Calculated properties

GGA-PBEsol gives rock-salt CsF (Fm-3m) an electron effective mass of 0.40 m_e.

HISS+SOC predicts that KCoSe2 (R3m) has an electron effective mass of 0.44 m_e.